Calculated properties

We ran r²SCAN on the Cu-substituted (112)[1-10] STGB (Mo site) of C11b MoSi2 (1.22 solute atoms per nm²) and found that its minimum Cu-Si distance is 2.45 angstrom, its minimum Cu-Mo distance is 2.98 angstrom, its Bader charge on the copper solute is -0.09 e and its grain boundary expansion relative to the clean boundary, measured along the boundary normal is 0.00 angstrom.
When substitutional Cu on Co sites at the Σ11 (113)[1-10] STGB in fluorite CoSi2 (1.07 solute atoms per nm²) is calculated with r²SCAN (remark: the solute's site lies off the boundary plane), the minimum Cu-Si distance is 2.34 angstrom, the minimum Cu-Co distance is 2.65 angstrom and the grain boundary expansion relative to the clean boundary, measured along the boundary normal is 0.01 angstrom.